| Crystal | Space group | System | Theory | Remark | Result |
|---|---|---|---|---|---|
| Zr3Pd5 | P4/mmm, tetragonal | neutral vacant Zr site (14-fold site), 32-atom cell | MS1 | - | near-Fermi-level density of states (DOS, window half-width ≈ 0.4 eV) 0.580 states/eV per atom |
| beta1-Cu3Al | - | Hg dopant on an Al site, 1 in 8 | r²SCAN | - | near-Fermi-level density of states (DOS, window half-width ≈ 0.4 eV) 0.261 states/eV per atom |
| Ta2Nb3VN6 | P-6m2, hexagonal | Pb dopant on a Nb site (site 2 of 2), 1 in 12 | HISS | - | near-Fermi-level density of states (DOS, window half-width ≈ 0.4 eV) 0.202 states/eV per atom |
| V5Al4 | I4/mmm, tetragonal | Ti dopant on a vanadium site (next to 6 Al and 6 V), 1 in 15 | r2SCAN+SOC | - | near-Fermi-level density of states (DOS, window half-width ≈ 0.4 eV) 0.635 states/eV per atom |
| SrPtZn | Pnma, orthorhombic | Cd dopant on a Zn site, 12.5% Cd | r²SCAN | - | near-Fermi-level density of states (DOS, window half-width ≈ 0.4 eV) 0.316 states/eV per atom |
| Zr3Al2O | P4132, cubic | N dopant on an O site, 1 in 4 | HSE | - | near-Fermi-level density of states (DOS, window half-width ≈ 0.4 eV) 0.442 states/eV per atom |
| YPd3S4 | Pm-3n, cubic | - | HSE | - | near-Fermi-level density of states (DOS, window half-width ≈ 0.4 eV) 0.245 states/eV per atom |
| Sc4Pd2AgGa | R-3m, rhombohedral | neutral Ag antisite on the Sc site (14-fold site), 32-atom cell | r²SCAN | - | near-Fermi-level density of states (DOS, window half-width ≈ 0.4 eV) 0.603 states/eV per atom |
| CaCu3O4 | Pm-3n | - | optPBE-vdW | - | near-Fermi-level density of states (DOS, window half-width ≈ 0.4 eV) 0.404 states/eV per atom |
| Ag2Al | P-62m, hexagonal | neutral Al antisite on the Ag site (12-fold site), 27-atom cell | HSE | doubtful | near-Fermi-level density of states (DOS, window half-width ≈ 0.4 eV) 0.260 states/eV per atom |
| Sc4RhNi2Zn | R-3m, rhombohedral | - | AM05 | - | near-Fermi-level density of states (DOS, window half-width ≈ 0.4 eV) 0.693 states/eV per atom |
| PdAu2In | I-4m2 | neutral Pd-on-In antisite, 32-atom cell | HSE | - | near-Fermi-level density of states (DOS, window half-width ≈ 0.4 eV) 0.282 states/eV per atom |
| La2Rh4AgSb3 | P-4m2 | Ba substituting for La, 1 in 8 | r²SCAN | - | near-Fermi-level density of states (DOS, window half-width ≈ 0.4 eV) 0.596 states/eV per atom |
| Pd2SeS3 | P21, monoclinic | As dopant on a Se site, 1 in 4 | r²SCAN | - | near-Fermi-level density of states (DOS, window half-width ≈ 0.4 eV) 0.220 states/eV per atom |
| GdNiAl4Ge2 | R-3m | Si substituting for Ge, 1 in 8 | GGA-PBEsol | - | near-Fermi-level density of states (DOS, window half-width ≈ 0.4 eV) 0.283 states/eV per atom; net magnetic moment of the simulation cell (spin only) 27.77 Bohr magnetons; maximum atom-resolved spin moment 6.959 Bohr magnetons |
| Ca3Au8Sn3 | P-1, triclinic | neutral vacant Ca site (next to 12 Au and 4 Sn), 28-atom cell | HSE | - | near-Fermi-level density of states (DOS, window half-width ≈ 0.4 eV) 0.331 states/eV per atom |